| formula | space group | functional | result |
|---|---|---|---|
| GaNiV2 | Immm, No. 71 | r²SCAN | shear modulus μ 71.0 GPa; E-modulus 184 GPa; ν 0.30; crystallographic density D_x 7.46 g/cm³; bulk modulus B 153 GPa; elastic anisotropy (universal index) 2.7 |
| Au2PdPt | R3m, No. 160 | r²SCAN | D(E_F) 0.51 per eV per atom |